DFT results

GeSi11 (space group Cm, No. 8) by HSE06@PBE → calculated largest spacing between adjacent energy levels near the Fermi level 1.167 eV, calculated E_gap (HOMO-LUMO) 1.167 eV
Mg2CdZnO4 (space group P4/mmm, No. 123), phosphorus replacing oxygen (next to 2 Cd and 4 Mg), 1 in 16 by r2SCAN → ΔE_sub 7.12 eV
Cu3Sn(0001) (space group P63/mmc, No. 194), 8.5 Å film by PBEsol → DOS near E_F (about ±0.2 eV) 0.282 states/eV per atom
LuReNiAl(110) (space group F-43m, No. 216), 6.7 Å film by PBEsol → mean nearest-neighbour (NN) spacing 2.605 Å, geometric slab thickness excluding atomic radii 5.291 Å, minimum nearest-neighbour distance 2.498 Å